Calculated properties

crystal & space group & case & theory & remark & result \\
\hline
cubic cerium(IV) oxide & - & substitutional Be on the Ce site (Be_Ce) & G0W0@r²SCAN + r²SCAN relaxation energies & r2SCAN misplaces the host's 4f levels; a charge may not be stable; the host's gap may be too narrow; the carriers probably lie mostly on the host's atoms; not converged with the cell's size; not checked against measurements & transition level ε(3+/2+) measured from the VBM 0.66 eV \\
Ta(CH3)3Cl2 adsorbed on Al-terminated Al3Ta(110) precovered with 17.9 Ta per nm² & - & 1.4 nm² cell & RPBE//rev-vdW-DF2 & the same calculation in rev-vdW-DF2 missed its lab check on clean surfaces; it may split as it lands & E_ads (negative if bound) -3.49 eV \\
metathesis reaction TaH3F2 + SiH4 → TaH4F + SiH3F in the gas phase & - & - & PBE0-D3(BJ)//ωB97X-D3(BJ) & not checked against measurements & enthalpy of reaction at 298 K 113.5 kJ/mol \\
gaseous BHMe & - & name: hydrido(methyl)boron & binary-encounter-Bethe (BEB) theory on G0W0 levels//ωB97X-D3(BJ) & not checked against measurements & total ionisation cross section σ_ion for 10 eV electrons 0.245 Å²; total ionisation cross section σ_ion for 12 eV electrons 0.494 Å²; total ionisation cross section σ_ion for 15 eV electrons 0.987 Å²; total ionisation cross section σ_ion for 20 eV electrons 2.38 Å²; total ionisation cross section σ_ion for 30 eV electrons 4.29 Å²; total ionisation cross section σ_ion for 50 eV electrons 5.67 Å² \\
the third transition state in the aqueous cleavage of the Si-O bond of Si(OSiH3)3-OSiH3 (a cluster model of SiO2) by HF with HCl & - & 3 further explicit waters, etchant at 1 mol/L, its parts already together, associative path; at this point: Si-O breaks & ωB97M-V/SMD//B3LYP-D4 & - & Si-O Wiberg bond order (bond to the leaving group) 0.23; net atomic charge of the silicon centre from intrinsic atomic orbitals 1.93 e; IAO charge q(O) of the leaving atom -0.85 e \\
amorphous gallium-zinc oxide (2:1 Ga:Zn) & - & O atom (bonded to 2 Ga and 1 Zn; 2.93 Å from the defect) at an O vacancy (charge 0; the missing O was bonded to 3 Ga; nearest metals Ga at 1.4 Å, Ga at 1.9 Å, Ga at 2.7 Å, Zn at 3.2 Å and Ga at 3.5 Å) & r²SCAN & such values missed their lab check; a learned potential made the glass & ¹⁷O quadrupolar coupling constant C_Q 4.73 MHz; quadrupolar asymmetry parameter ηQ 0.16 \\
hydroxylated m-HfO2(-111) with 2.3 terminal OH, 2.3 bridging OH and 2.3 H2O per nm² & - & surface Hf atom (bonded to 6 O, and to F of the adsorbate; 2.4 Å below the adsorbate-free surface's top heavy atom) beside reacted HF (split into F (on Hf) and H (on O)), coverage 0.76 × 10¹⁴ cm⁻² & PBEsol ΔSCF on r²SCAN+rVV10 geometries & its lab check passed, but had no case like this; other products may be lower; less sure for a transition metal in a compound & hafnium 4f7/2 core-electron binding energy shift (ΔCEBE) from the same level in the substrate 0.20 eV \\
O vacancy with added 2 H near the interface of SiO2 on Si(001) (model 3) & - & 0.4 Å deep in a-SiO2, measured from interface 1 & r²SCAN & one site in one model; not checked against measurements & energy released on binding 2 free H atoms at constant charge +2 6.35 eV; energy released on binding 2 free H atoms at constant charge 0 5.19 eV; Eb(2 H), free-atom reference, positive if bound, EF at EV(Si) 5.19 eV; binding energy of 2 H atoms with respect to free atoms, positive for bound, Fermi level at the middle of the Si band gap 5.19 eV; dissociation energy into 2 free H atoms, Fermi level at the CBM of Si 5.19 eV \\
dissociation of adsorbed CoCl2 into CoCl* and Cl* on the Co/Si-terminated (100) surface of CoSi at a Cl precoverage of 8.5 nm⁻² & - & slab area 1.17 × 10⁻¹⁴ cm² per cell & RPBE//rev-vdW-DF2 & the barrier may be too high, as the path starts above the reactants' lowest state; the surface itself rearranges; the layer rearranges into a higher form than its reference, and a lower one may exist; only an estimate, as no saddle converged & change in apparent activation energy relative to the clean surface, both measured from the gas phase 4.43 eV \\
interstitial O atom close to the interface between Al2O3 and 4H-SiC(0001) & - & 0.4 Å into the amorphous Al2O3 from interface 2, the C face, (000-1), of 4H-SiC against Al2O3, bonded to 1 C + 2 Si at charge +2, bonded to 1 Al + 1 C at charge -2, Fermi level at the VBM of 4H-SiC, against O2 molecules & HSE06 & one site in one model; includes a wider rearrangement of the stack; involves a charge that breaks a bond of the interface's own; not converged with the cell's size; not checked against measurements & defect formation energy E_f for q = -1 -0.49 eV; defect formation energy E_f for q = -2 0.00 eV \\
O vacancy close to the Ge(001)/HfO2 interface & - & depth 0.4 Å into a-HfO2 above interface 1, the upper Ge(001) face & TASK & one site in one model; shallow levels aren't counted & defect charge stable across the Ge bandgap 0.00 e \\
α-quartz silicon dioxide & P3221, #154 & P-Mg pair (P_Si–Mg_Si), overall spin moment 1 μB when the defect charge is +2, 0 μB when it is +1 & HSE06 & it has rearranged away from the named sites; such barriers missed their lab check, and real ones can be far lower & classical barrier for hole capture at charge state +1 (configuration-coordinate diagram) 0.13 eV; Eb (Marcus), hole capture, q = +1 0.13 eV \\
tantalum mononitride & P-6m2, #187 & freestanding 1.3 nm (0001) film, 9-atomic-layer slab, Ta termination on both surfaces, ordered O overlayer adsorbed on the upper one at a coverage of 6.7 atoms/nm², 300 K, current ∥ [1-100] & r²SCAN & not checked against measurements; a slightly lower magnetic state may exist & width-normalized ballistic conductance 7.73 G₀/nm; G_ballistic/A 0.461 ×10¹⁵ S/m²; ballistic conductance per unit area normalised by its bulk value 12.9; ratio of electrical conductivity to that of the bulk for a common constant relaxation time 11.7 \\
Ga2O3 (amorphous) & - & O atom (bonded to 3 Ga; 2.82 Å from the defect) at an O vacancy holding one H (charge +1; as H on metal; the missing O was bonded to 3 Ga; nearest metals Ga at 1.7 Å, Ga at 2.1 Å, Ga at 2.3 Å, Ga at 3.3 Å and Ga at 3.3 Å) & r²SCAN & not checked against measurements; a learned potential made the glass; without the cell's charged background, about 0.2 eV higher per unit of positive charge; with the core hole its sign may differ & initial-state O 1s core-level binding energy shift relative to the O average in the defect-free film -0.25 eV; ΔEB(O 1s, initial state) with respect to the same site in the defect-free cell -0.12 eV \\
α-Al2O3 & R-3c & interstitial Ir, charge 0, spin 1/2, about C1 symmetry, nucleus: Al with 6 O at 1.85 to 1.97 Å, 4.11 Å from the atom with the most spin & r²SCAN on HSE06 geometries & this charge is never the stable one & e²qQ/h of ²⁷Al 1.81 MHz; atomic spin population (Voronoi partitioning) 0.006 electrons \\
Si-terminated CoSi2(111) slab with Pd substituted at one Si site 4.5 Å below the surface & - & - & RPBE on rescaled rev-vdW-DF2 geometries & the same calculation in rev-vdW-DF2 missed its lab check on pure metals; the thin clean slab is slightly more stable with its upper planes slid & substitution energy of Pd for Si relative to bulk Pd and bulk Si 0.76 eV; segregation energy ΔE_seg referenced to a like site 6.1 Å beneath the surface (negative values favour this site) -0.01 eV \\